[r2SCAN+U] W2O3 (R-3c): density = 11.84 g/cm³
[r2SCAN] NiPtSn₂ (P3̄m1, trigonal): density = 10.95 g/cm³, energy above competing phases = -24 meV/atom, cohesive energy = 4.65 eV/atom, states at Fermi level = 0.41 per eV per atom
[r2SCAN] ordered Ba₀.₅Sr₀.₅O₂ (C2/m, monoclinic): density = 5.24 g/cm³, energy above competing phases = 14 meV/atom, cohesive energy = 4.61 eV/atom
[r2SCAN] Ba₂ThTiO₆ (R3̄, rhombohedral): density = 7.00 g/cm³, energy above competing phases = 74 meV/atom, cohesive energy = 6.66 eV/atom
[r2SCAN] LiAgCu₂I₄ (I4̄2m, tetragonal): density = 5.10 g/cm³, energy above competing phases = 24 meV/atom, cohesive energy = 2.67 eV/atom
[r2SCAN] Y₆WO₁₂ (R3̄, rhombohedral): density = 5.89 g/cm³, energy above competing phases = -9 meV/atom, cohesive energy = 7.14 eV/atom; vs experiment: Y6WO12 (Fm-3m): density 6000 kg/m³, or 6 g/cm³
[r2SCAN] Sr₇BeTa₃₂O₈₈ (P1, triclinic): density = 7.74 g/cm³, energy above competing phases = 15 meV/atom, cohesive energy = 7.26 eV/atom
[r2SCAN] K₈Sr₈BiV₇O₃₂ (P1, triclinic): density = 3.92 g/cm³, energy above competing phases = 25 meV/atom, cohesive energy = 5.35 eV/atom
[PBEsol] Be₂Cl₃F (I4₁/acd, tetragonal): density = 1.75 g/cm³, energy above competing phases = 8 meV/atom
[r2SCAN] LaSc₂O₄ (C2/m, monoclinic): density = 5.42 g/cm³, energy above competing phases = 85 meV/atom, states at Fermi level = 0.22 per eV per atom
[r2SCAN+rVV10] Li₂ZnSnTe₄ (I4̄, tetragonal): density = 4.75 g/cm³, energy above competing phases = 2 meV/atom, cohesive energy = 2.95 eV/atom
[r2SCAN] Al2ZrO5 (Cmcm): density = 4.20 g/cm³, energy above competing phases = 109 meV/atom, cohesive energy = 6.74 eV/atom
[r2SCAN+rVV10] Na3SbO (P21): density = 3.24 g/cm³, cohesive energy = 2.88 eV/atom
[r2SCAN+U] Lu₆CoV₅O₂₄ (I4̄, tetragonal): density = 7.12 g/cm³, energy above competing phases = 64 meV/atom
[r2SCAN] Ag3AlF6 (C2/m): density = 5.99 g/cm³, energy above competing phases = 1 meV/atom, cohesive energy = 4.01 eV/atom
[r2SCAN] Pd₅IrTe₄ (C2, monoclinic): density = 9.64 g/cm³, cohesive energy = 3.99 eV/atom, states at Fermi level = 0.37 per eV per atom
[r2SCAN+U] Na₁₅W₄O₂₀ (P1̄, triclinic): density = 4.84 g/cm³, energy above competing phases = 31 meV/atom
[r2SCAN] CaLaIrSn (Pnma, orthorhombic): density = 7.18 g/cm³, energy above competing phases = 215 meV/atom, cohesive energy = 4.71 eV/atom, states at Fermi level = 0.62 per eV per atom
[r2SCAN] CuNO₃ (R3̄c, rhombohedral): density = 4.21 g/cm³, energy above competing phases = 164 meV/atom, cohesive energy = 3.73 eV/atom
[r2SCAN+rVV10] PbSc₂ZrS₆ (C2/m, monoclinic): density = 3.95 g/cm³, energy above competing phases = 12 meV/atom, cohesive energy = 5.37 eV/atom
[r2SCAN+rVV10] NaGeN (P6₃mc, hexagonal): density = 4.30 g/cm³, energy above competing phases = 74 meV/atom, cohesive energy = 3.58 eV/atom
[r2SCAN+rVV10] PbBi₂₂TcAs₈Se₂₄ (P1, triclinic): density = 7.42 g/cm³, cohesive energy = 3.03 eV/atom
[r2SCAN+rVV10] Li₈NiMn₃O₁₂ (P2, monoclinic): density = 4.06 g/cm³, energy above competing phases = 2 meV/atom, cohesive energy = 4.75 eV/atom
[r2SCAN] ZnGeO3 (C2/c): density = 5.93 g/cm³, cohesive energy = 4.53 eV/atom